First-principles data

With RPA@PBEsol, we obtain for IrCo7 in Fm-3m (remark: doubtful: it includes the strain energy of another functional's geometry) a formation energy per atom of -0.01 eV atom⁻¹.

With r²SCAN, we obtain for Pb3Sn2CdTe6 in C2/m, #12 a volumetric mass density of 7.312 g/cm³, a mean nearest-neighbor separation of 3.149 angstrom, a lattice parameter a of 19.75 angstrom, a b-axis lattice constant of 4.534 angstrom, a cell parameter along the c axis of 9.070 angstrom and an angle β between the conventional lattice vectors a and c of 103.8 degrees.